First-principles data

HSE06 with spin–orbit coupling run on CdxMg1−xTe (x = 0.3125)–InxGa1−xSb (x = 0.875) heterointerface (substrate: Cd0.3125Mg0.6875Te(110)) (remark: a layer has next to no gap; this method failed a lab check: barrier for electrons) finished: electron barrier from the first layer into the second = -1.050 eV
HSE06 with spin–orbit coupling run on Al0.1875Ga0.8125Sb/In0.0625Al0.625Ga0.3125Sb on Al0.1875Ga0.8125Sb(001) finished: electron barrier from the first layer into the second = 0.324 eV, hole barrier from the first layer into the second = 0.166 eV, calculated first layer's gap = 0.791 eV, calculated second layer's gap = 1.282 eV
a dielectric-dependent hybrid with spin–orbit coupling run on LaAlxSc1−xO3 (x = 0.5)–NaTaxNb1−xO3 (x = 0.5) heterointerface (substrate: NaTa0.5Nb0.5O3(001)) (remark: this method failed a lab check: barrier for electrons) finished: electron barrier from the first layer into the second = -2.675 eV
HSE06 with spin–orbit coupling run on InAs1−xPx (x = 0.625)–InAs heterointerface (substrate: GaSb(001)) finished: electron barrier from the first layer into the second = -0.290 eV, hole barrier from the first layer into the second = -0.132 eV, calculated first layer's gap = 0.684 eV, calculated second layer's gap = 0.263 eV
a dielectric-dependent hybrid with spin–orbit coupling run on β-Al0.5In0.25Ga1.25O3–β-(AlxGa1−x)2O3 (x = 0.375) heterointerface (substrate: β-Ga2O3(001)) finished: electron barrier from the first layer into the second = 0.452 eV, calculated first layer's gap = 5.159 eV, calculated second layer's gap = 5.714 eV
HSE06 with spin–orbit coupling run on InP–Al0.25Ga0.75As0.5Sb0.5 heterointerface (substrate: InP(001)) finished: electron barrier from the first layer into the second = 0.379 eV, hole barrier from the first layer into the second = -0.704 eV, calculated first layer's gap = 1.384 eV, calculated second layer's gap = 1.060 eV
HSE06 with spin–orbit coupling run on Si1−xGex (x = 0.375)–Ge heterointerface (substrate: Si0.25Ge0.75(001)) finished: electron barrier from the first layer into the second = 0.415 eV, hole barrier from the first layer into the second = -0.477 eV, calculated first layer's gap = 0.765 eV, calculated second layer's gap = 0.704 eV
HSE06 with spin–orbit coupling run on In0.1875Ga0.8125As0.9375Sb0.0625–InxAl1−xAs (x = 0.8125) heterointerface (substrate: InP(001)) finished: electron barrier from the first layer into the second = 0.014 eV, hole barrier from the first layer into the second = 0.189 eV, calculated first layer's gap = 0.548 eV, calculated second layer's gap = 0.751 eV
HSE06 with spin–orbit coupling run on ZnxMg1−xSe (x = 0.8125)–Zn0.5625Mg0.4375S0.125Se0.875 heterointerface (substrate: GaAs(001)) finished: electron barrier from the first layer into the second = 0.107 eV, hole barrier from the first layer into the second = 0.242 eV, calculated first layer's gap = 2.490 eV, calculated second layer's gap = 2.839 eV
HSE06 with spin–orbit coupling run on In0.5Al0.5As0.0625P0.9375–GaAs1−xPx (x = 0.125) heterointerface (substrate: GaAs(001)) finished: electron barrier from the first layer into the second = -0.098 eV, hole barrier from the first layer into the second = -0.676 eV, calculated first layer's gap = 2.175 eV, calculated second layer's gap = 1.401 eV
HSE06 with spin–orbit coupling run on Hg0.125Cd0.875S0.9375Se0.0625–MgS0.5625Se0.1875Te0.25 heterointerface (substrate: InP(001)) finished: electron barrier from the first layer into the second = 1.554 eV, hole barrier from the first layer into the second = -0.290 eV, calculated first layer's gap = 1.786 eV, calculated second layer's gap = 3.049 eV
HSE06 with spin–orbit coupling run on In0.125Al0.125Ga0.75As0.375P0.625/Ge on GaAs(110) (remark: this method failed a lab check: barrier for electrons) finished: electron barrier from the first layer into the second = -0.233 eV
HSE06 with spin–orbit coupling run on GaN–In0.25Al0.375Ga0.375N heterointerface (substrate: GaN(0001)) finished: electron barrier from the first layer into the second = -0.260 eV, calculated first layer's gap = 3.223 eV, calculated second layer's gap = 2.917 eV
HSE06 with spin–orbit coupling run on In0.125Al0.875As0.125Sb0.875–GaSb heterointerface (substrate: GaSb(001)) finished: electron barrier from the first layer into the second = -0.437 eV, hole barrier from the first layer into the second = -0.421 eV, calculated first layer's gap = 1.447 eV, calculated second layer's gap = 0.589 eV
a dielectric-dependent hybrid with spin–orbit coupling run on SrSnO3/LaLuO3 on BaSnO3(001) (remark: this method failed a lab check: barrier for electrons) finished: electron barrier from the first layer into the second = 3.533 eV
HSE06 with spin–orbit coupling run on In0.4375Al0.1875Ga0.375As–In0.3125Al0.6875As0.8125Sb0.1875 heterointerface (substrate: InP(001)) finished: electron barrier from the first layer into the second = 0.582 eV, hole barrier from the first layer into the second = 0.001 eV, calculated first layer's gap = 0.918 eV, calculated second layer's gap = 1.501 eV